Calculated properties

ScHf₂V (Pmm2, orthorhombic) | r2SCAN (remark: doubtful: it includes the strain energy of another functional's geometry) | formation energy per atom: 0.15 eV per atom
Ag₂Cu₃NiSn₂ (R3m, rhombohedral) | PBE | formation energy per atom: 0.08 eV per atom
NaAlH4 (I-4m2) | PBE | formation energy per atom: -0.05 eV per atom; vs lab value: NaAlH4 (I41/a): formation enthalpy -27 kcal/mol (298 K, crystalline)
ZnGa₂Se₂Te₂ (C2, monoclinic) | PBE (remark: doubtful: it includes the strain energy of another functional's geometry) | formation energy per atom: -0.49 eV per atom
W₃Ge₂Si₄ (Cm, monoclinic) | PBEsol (remark: doubtful: it includes the strain energy of another functional's geometry) | formation energy per atom: -0.27 eV per atom
MoReSn₂S₈ (P3m1, trigonal) | rev-vdW-DF2 (remark: doubtful: it includes the strain energy of another functional's geometry) | formation energy per atom: -0.37 eV per atom
KCuAs (P6₃/mmc, hexagonal) | LDA | formation energy per atom: -0.16 eV per atom
CSi3O8 (Cmmm) | r2SCAN (remark: doubtful: it includes the strain energy of another functional's geometry) | formation energy per atom: -1.93 eV per atom